Calculated properties

| Compound | Space group | Case | experimental value | Theory | Remark | Result |
|---|---|---|---|---|---|---|
| Ba<sub>3</sub>IrMn<sub>2</sub>O<sub>9</sub> | R3m, No. 160 | -3% (0001) biaxial strain | - | DFT (PBEsol) | - | strain normal to the (0001) plane 1.688 % |
| zircon-type GdO<sub>4</sub>V | - | -1% (110) biaxial strain | - | DFT (PBE) | - | largest spin moment on one atom 6.778 μB; energy relative to the unstrained cell 1.580 meV/atom; mean in-plane stress, positive in tension -1.681 GPa |
| Ga3AlO6 | R3 | - | - | DFT (PBE) | - | mean electron effective mass 0.26 electron masses |
| C<sub>5</sub>Ta<sub>8</sub> | R-3m, No. 166 | - | - | WC | - | density of states within about 0.4 eV of the Fermi level 0.426 states/eV per atom |
| AsBa<sub>2</sub>LaO<sub>6</sub> | Fm-3m, No. 225 | - | - | DFT-LDA | - | mean electron effective mass 0.54 electron masses |
| β-AlNi | - | sheared by +3% between the [110] and [001] axes | - | PET-OMAD-S (machine-learned potential) | - | energy relative to the unstrained cell 3.763 meV/atom; shear stress 3.420 GPa |
| HfO<sub>4</sub>Si | F-43m, No. 216 | - | HfO4Si (amorphous): band gap = 6.0 eV | PBE0@PBE | - | calculated band gap 7.13 eV |
| FeIr<sub>2</sub>NiTi<sub>4</sub> | R-3m, No. 166 | - | - | DFT (PBEsol) | - | formation energy -0.65 eV per atom |
| Al<sub>2</sub>GaSiSr | P-3m1, No. 164 | [1-100] axis strained uniaxially by +1% | - | r2SCAN meta-GGA | - | volume 23.3 Å³ per atom |
| Ge<sub>2</sub>NiPt | P2<sub>1</sub>/c, No. 14 | - | - | DFT (PBEsol) | - | lattice constant a 7.104 Å; lattice constant b 5.934 Å; lattice constant c 5.554 Å; density 11.32 g/cm³; mean distance to the nearest neighbour 2.386 Å; β of the conventional cell 90.06 ° |
| MoRu<sub>3</sub>Si<sub>3</sub>V<sub>2</sub> | Amm2, No. 38 | - | - | r²SCAN+rVV10 | - | calculated band gap 0.00 eV |
| In2ScAl2N5 | R3m | - | - | PET-OMat-S (machine-learned potential) | - | volume 13.6 Å³ per atom |
| Pb2SSe | - | sheet, +4% uniaxial strain along a shortest lattice vector, other dimensions held | - | DFT-LDA | doubtful | ionization potential 4.73 eV |
| Ge<sub>2</sub>Ni<sub>3</sub>PdSi<sub>2</sub> | Pm, No. 6 | +2% (001) biaxial strain | - | DFT (PBE) | - | lattice constant a 5.502 Å; lattice constant b 3.514 Å; lattice constant c 5.775 Å; density 7.197 g/cm³; mean distance to the nearest neighbour 2.357 Å; shortest distance from Ge to its first shell of neighbours 2.334 Å |
| ordered In<sub>0.25</sub>Ga<sub>0.75</sub>N | Cm, No. 8 | +1% (100) biaxial strain | - | GFN1-xTB (tight binding) | - | volume 14.1 Å³ per atom |
| AgCu<sub>4</sub>Ni | Pm, No. 6 | - | - | SevenNet-l3i5 (machine-learned potential) | - | lowest optical phonon at the zone centre (negative if imaginary) 49.63 cm⁻¹ |